First-principles data

Compound  System  Theory  Remark  Result
Si replacing Hf near the interface of an amorphous HfO2 layer on amorphous In3GaZn2O8  d = 0.2 Å from interface 1 into a-In3GaZn2O8, local coordination 6 × O  HISS  one site in one model; a metastable level in HSE06; involves a charge at which the stack's own anions bond to each other; not converged with the cell's size; the same calculation in HSE06 missed its lab check  transition level above valence band of amorphous In3GaZn2O8 (+2/+1) 1.98 eV
N replacing O near the interface of an amorphous Al2O3 layer on amorphous In3GaZn2O8  z = 6.9 Å into amorphous In3GaZn2O8, with z = 0 at interface 1  r²SCAN  one site in one model; a metastable level in HSE06; the glass itself may hold the carrier; includes a wider rearrangement of the stack; the same calculation in HSE06 missed its lab check  transition level above valence band of amorphous In3GaZn2O8 (+3/+2) 0.94 eV; transition level above valence band of amorphous In3GaZn2O8 (+2/+1) 1.05 eV; transition level above valence band of amorphous In3GaZn2O8 (+1/0) 0.85 eV